crystal	case	theory	isotropic Migdal–Eliashberg critical temperature [K]	superconducting gap Δ [meV]	observed
face-centered cubic Pb	mu star: 0.09	isotropic Eliashberg theory in PBEsol	5.5	0.970	superconducting temperature 7.22 K (zero magnetic field)